Computed values

## GaP, Be atom occupying a Ga lattice site, charge -1, atom: Ga with 4 P at 2.35 to 2.37 Å, 3.8 Å from the defect
r²SCAN ΔSCF results
remark: such values missed their lab check, which had only other elements; one k-point can split like atoms by about 0.3 eV
ΔE_B(Ga 2p) relative to the perfect crystal: -0.34 eV
initial-state Ga 2p binding-energy shift with respect to the pristine crystal: -0.34 eV
final-state term of the Ga 2p CLS (referenced to the defect-free bulk): 0.00 eV

## Al2O3 on (0001)-oriented Al0.25Ga0.75N, Ga atom (bonded to 4 N at 1.86 to 2.00 Å; 1.9 Å from the defect's centre; 1.6 Å into the Al0.25Ga0.75N from the interface at the N face (000-1) of Al0.25Ga0.75N) at an N dangling bond (backed by three Ga) (charge -1; 1.0 Å into the Al0.25Ga0.75N from the interface at the N face (000-1) of Al0.25Ga0.75N) in a stack
PBEsol ΔSCF on HSE06 geometries results
remark: atoms' shifts narrowly missed their lab check; one small model of the interface; the glass has partly ordered
Ga 2p core-level shift relative to the mean binding energy inside defect-free Al0.25Ga0.75N: -0.61 eV
initial-state (IS) core-level shift ΔE_IS of Ga 2p, with the mean binding energy inside the defect-free Al0.25Ga0.75N taken as zero: -0.65 eV
Ga 2p final-state shift vs. the average peak position in the interior of the pristine Al0.25Ga0.75N: 0.04 eV

## amorphous Al2O3 film on amorphous In3GaZn2O8, Ga atom (bonded to 4 O at 1.91 to 2.08 Å and 1 N at 2.04 Å; bonded to the added N; 1.0 Å into the amorphous In3GaZn2O8 from the interface) at an O vacancy with added N (charge +1; 0.1 Å into the amorphous In3GaZn2O8 from the interface) in a stack
HSE06 ΔSCF results
remark: atoms' shifts narrowly missed their lab check; one small model of the interface
Ga 2p chemical shift relative to the same atom in the absence of the defect: 0.19 eV

## SiO2 on (1-100)-oriented GaN, Ga atom (bonded to 2 O at 1.78 to 2.12 Å and 2 N at 1.93 to 1.94 Å; 2.1 Å from the defect's centre; 0.6 Å into the GaN from the interface) at an N vacancy (charge +1; 0.6 Å into the GaN from the interface) in a stack
r²SCAN ΔSCF on HSE06 geometries results
remark: atoms' shifts narrowly missed their lab check; one small model of the interface; atoms move off their sites
Ga 2p core-level shift relative to the mean binding energy inside defect-free GaN: 1.19 eV

## amorphous In-Ga oxide (In:Ga = 1:5), Ga atom (with a share of the trapped electrons; neighbours O at 1.92, 1.92 and 1.92 Å; H at 1.83 Å; nearest metal Ga at 2.45 Å; 1.28 Å from the defect) at an O vacancy holding one H (charge -1; as H on metal; the missing O was bonded to 1 In and 2 Ga; nearest metals Ga at 1.3 Å, Ga at 1.8 Å, In at 2.4 Å, Ga at 3.1 Å and Ga at 3.6 Å)
HSE06 ΔSCF on r²SCAN geometries results
remark: not checked against measurements; a learned potential made the glass; the structure isn't a minimum in HSE06; it may ionize in a larger cell; metals trap two of the electrons, and in HSE06 such forms are almost never as stable as charge +1; without the cell's charged background, about 0.2 eV higher per unit of positive charge
ΔBE(Ga 2p) relative to the Ga mean in the defect-free film: -1.44 eV

## amorphous Ga-Zn mixed oxide with a molar Ga-to-Zn ratio of 2:1, Ga atom (with a share of the trapped electrons; neighbours O at 1.83, 1.86 and 1.91 Å; nearest metal Ga at 2.63 Å; 1.59 Å from the defect) at an O vacancy (charge 0; the missing O was bonded to 3 Ga; nearest metals Ga at 1.4 Å, Ga at 1.6 Å, Ga at 2.0 Å, Zn at 3.4 Å and Ga at 3.5 Å)
HSE06 ΔSCF on r²SCAN geometries results
remark: not checked against measurements; a learned potential made the glass
ΔBE(Ga 2p) relative to the Ga mean in the defect-free film: -0.57 eV

## model 2 of the amorphous SiO2/amorphous InGaZnO4 heterostructure, Ga atom (bonded to 4 O at 1.75 to 1.94 Å; 3.3 Å from the defect's centre; 4.8 Å into the amorphous InGaZnO4 from the interface) at an O vacancy with added H (charge +3; 2.4 Å into the amorphous InGaZnO4 from the interface) in a stack
r²SCAN ΔSCF on HSE06 geometries results
remark: atoms' shifts narrowly missed their lab check; one small model of the interface; includes a wider rearrangement of the stack; an unsure alignment; atoms move off their sites; the passivant doesn't stay bonded at the defect
Ga 2p chemical shift relative to the same atom in the absence of the defect: 0.74 eV

## amorphous Al2O3 film on amorphous InGaZnO4, Ga atom (bonded to 5 O at 1.91 to 2.01 Å; 3.7 Å from the defect's centre; 0.6 Å into the amorphous InGaZnO4 from the interface) at a Ga vacancy with added 2 H (charge -1; 2.3 Å into the amorphous InGaZnO4 from the interface) in a stack
HSE06 ΔSCF results
remark: atoms' shifts narrowly missed their lab check; one small model of the interface; includes a wider rearrangement of the stack; an unsure alignment; the passivant doesn't stay bonded at the defect
Ga 2p core-level shift with respect to the mean binding energy in the interior of a-InGaZnO4 without the defect: -0.40 eV